According to MS2, cubic InCuMg (No. 216) has a V/N of 20 Å³/atom.